HSE06 gives the (100) LaNiCuAl2 surface (#129) (thickness t = 10.6 Å) a calculated E_gap of 0.00 eV.
r2SCAN gives Pd4SnPb (#31) a calculated E_gap of 0.00 eV.
HSE12 predicts that a two-dimensional crystal of Hf2STe3 (#12) (2-layer stack) (remark: doubtful) has a calculated E_gap of 0.37 eV.
PBEsol gives the (110) surface of Nb5Mo4Al (P4/mmm) (4.6 Å film) a calculated E_gap of 0.00 eV.